{"formula": "Ag", "sg": "Fm-3m", "case": "jump of one solute Sn atom into a neighboring Ag vacancy, 2.9 Å jump with fractional vector 0, 0.5, 0.5", "xc": "RPBE", "remark": "not checked against measurements", "migration energy E_m [eV]": 0.40}
{"formula": "Ru2Si", "sg": "Pnma, no. 62", "case": "exchange of a host Si atom with a neighboring Si vacancy, 3.25 Å jump with fractional vector 0.4, -0.5, 0.2", "xc": "GGA-PBEsol", "remark": "not checked against measurements", "migration energy E_m [eV]": 3.39}
{"formula": "Al2Ca", "sg": "Fd-3m, no. 227", "case": "exchange of a host Ca atom with a neighboring Ca vacancy, 3.46 Å jump with fractional vector 0.25, 0.25, 0.25", "xc": "r²SCAN", "remark": "not checked against measurements", "migration energy E_m [eV]": 0.67}
{"formula": "TiSi2", "sg": "Fddd, no. 70", "case": "exchange of a host Si atom with a neighboring Si vacancy, 2.79 Å jump with fractional vector 0.5, -0.18, 0, with a the shortest axis and c the longest", "xc": "r²SCAN", "remark": "not checked against measurements", "migration energy E_m [eV]": 0.40}
{"formula": "Ru", "sg": "P63/mmc, no. 194", "case": "migration of a substitutional Ag impurity atom into a neighboring V_Ru, 2.7 Å jump with fractional vector 1, 1, 0", "xc": "r²SCAN", "remark": "not checked against measurements", "migration energy E_m [eV]": 1.38}
{"formula": "Mo5Si3", "sg": "I4/mcm, no. 140", "case": "exchange of a host Si atom with a neighboring Si vacancy, 3.79 Å jump with fractional vector -0.17, -0.33, 0.25, from the 8h Si site to the 4a Si site", "xc": "r²SCAN", "remark": "not checked against measurements", "migration energy E_m [eV]": 5.72, "saddle-point energy relative to the final state of the forward jump [eV]": 5.13}
{"formula": "Al3Lu", "sg": "Pm-3m, no. 221", "case": "exchange of a host Lu atom with a neighboring Lu vacancy, 4.16 Å jump with fractional vector 1, 0, 0", "xc": "r²SCAN", "remark": "not checked against measurements; another atom leaves its site on the way", "migration energy E_m [eV]": 4.44}
{"formula": "Pd2Al3", "sg": "P-3m1", "case": "jump of one host Pd atom into a neighboring Pd vacancy, 2.93 Å jump with fractional vector 0.33, 0.67, -0.31", "xc": "r²SCAN", "remark": "not checked against measurements", "migration energy E_m [eV]": 2.49}
{"formula": "Al3Ni", "sg": "Pnma, no. 62", "case": "exchange of a host Al atom with a neighboring Al vacancy, 2.83 Å jump with fractional vector 0, -0.39, 0, from the 8d Al site to an equivalent one", "xc": "GGA-PBEsol", "remark": "not checked against measurements", "migration energy E_m [eV]": 0.85}
{"formula": "Au", "sg": "Fm-3m, no. 225", "case": "migration of a substitutional Pt impurity atom into a neighboring V_Au, 2.92 Å jump with fractional vector 0, 0.5, 0.5", "xc": "RPBE", "remark": "not checked against measurements", "migration energy E_m [eV]": 0.91}
{"formula": "Ta2Si", "sg": "I4/mcm, no. 140", "case": "exchange of a host Si atom with a neighboring Si vacancy, 2.53 Å jump with fractional vector 0, 0, 0.5", "xc": "RPBE", "remark": "not checked against measurements", "migration energy E_m [eV]": 1.28}
{"formula": "Al", "sg": "Fm-3m", "case": "jump of one solute Pt atom into a neighboring Al vacancy, 2.83 Å jump with fractional vector 0, 0.5, 0.5", "xc": "r²SCAN", "remark": "not checked against measurements", "migration energy E_m [eV]": 1.08}
{"formula": "W", "sg": "Im-3m, no. 229", "case": "migration of a substitutional Rh impurity atom into a neighboring V_W, 2.74 Å jump with fractional vector 0.5, 0.5, 0.5", "xc": "RPBE", "remark": "not checked against measurements", "migration energy E_m [eV]": 0.95}
{"formula": "Ir", "sg": "Fm-3m, no. 225", "case": "migration of a substitutional Zn impurity atom into a neighboring V_Ir, 2.72 Å jump with fractional vector 0, 0.5, 0.5", "xc": "GGA-PBEsol", "remark": "not checked against measurements", "migration energy E_m [eV]": 0.58}
{"formula": "NbSi2", "sg": "P6222", "case": "jump of one host Si atom into a neighboring Si vacancy, 2.56 Å jump with fractional vector 0.32, 0.16, 0.33", "xc": "r²SCAN", "remark": "not checked against measurements", "migration energy E_m [eV]": 0.85}
{"formula": "Cu3Al", "sg": "Pmmn", "case": "jump of one host Al atom into a neighboring Al vacancy, 4.19 Å jump with fractional vector -1, 0, 0, with the a axis shorter than b", "xc": "r²SCAN", "remark": "not checked against measurements", "migration energy E_m [eV]": 4.03}
{"formula": "Mo", "sg": "Im-3m, no. 229", "case": "migration of a substitutional Re impurity atom into a neighboring V_Mo, 2.73 Å jump with fractional vector 0.5, 0.5, 0.5", "xc": "RPBE", "remark": "not checked against measurements", "migration energy E_m [eV]": 1.39}
{"formula": "LiAl", "sg": "Fd-3m, no. 227", "case": "exchange of a host Al atom with a neighboring Al vacancy, 2.75 Å jump with fractional vector -0.25, 0.25, 0.25", "xc": "GGA-PBEsol", "remark": "not checked against measurements", "migration energy E_m [eV]": 0.72}
{"formula": "Al4Ca", "sg": "I4/mmm", "case": "jump of one host Al atom into a neighboring Al vacancy, 2.55 Å jump with fractional vector 0, 0, 0.23, from the 4e Al site to an equivalent one", "xc": "r²SCAN", "remark": "not checked against measurements", "migration energy E_m [eV]": 0.33}
{"formula": "Re2Al", "sg": "I4/mmm", "case": "jump of one host Al atom into a neighboring Al vacancy, 2.98 Å jump with fractional vector -1, 0, 0", "xc": "GGA-PBEsol", "remark": "not checked against measurements", "migration energy E_m [eV]": 3.16}
{"formula": "Cu", "sg": "Fm-3m, no. 225", "case": "migration of a substitutional Zn impurity atom into a neighboring V_Cu, 2.53 Å jump with fractional vector 0, 0.5, 0.5", "xc": "r²SCAN", "remark": "not checked against measurements", "migration energy E_m [eV]": 0.58}
{"formula": "YSi", "sg": "Cmcm, no. 63", "case": "exchange of a host Y atom with a neighboring Y vacancy, 3.69 Å jump with fractional vector -0.5, -0.22, -0.5", "xc": "r²SCAN", "remark": "not checked against measurements", "migration energy E_m [eV]": 2.15}
{"formula": "Al3V", "sg": "I4/mmm", "case": "jump of one host Al atom into a neighboring Al vacancy, 2.65 Å jump with fractional vector -0.5, 0.5, 0, from the 4d Al site to an equivalent one, D022 structure", "xc": "r²SCAN", "remark": "not checked against measurements", "migration energy E_m [eV]": 0.53}
{"formula": "Rh", "sg": "Fm-3m, no. 225", "case": "migration of a substitutional Co impurity atom into a neighboring V_Rh, 2.69 Å jump with fractional vector 0, 0.5, 0.5", "xc": "GGA-PBEsol", "remark": "not checked against measurements", "migration energy E_m [eV]": 1.43}